Computed values

Crystal; Functional; Defect formation energy relative to the atom in c-Si [eV]; E_final − E_initial for the jump [eV]; E_m [eV]
Si migration along O-Si⁴⁺-O at the Si(001)/SiO2 interface (model A, around site 1, Si-O-Si angles 118° and 132°); HSE06; 4.81; -0.910; 0.85